Computed values

At the DFT-HSE06 level, the Sn_Ga–F_i center in alpha-GaN (charge +1, spin 1/2, about C1 symmetry, nucleus: Ga with 4 N at 1.89 to 1.95 Å, 1.89 Å from the atom with the most spin) (remark: the isotropic part lacks core polarization) shows an isotropic ⁶⁹Ga hyperfine coupling a of -107 MHz and an axial ⁶⁹Ga hyperfine coupling b (A∥ = a + 2b) of 2.26 MHz.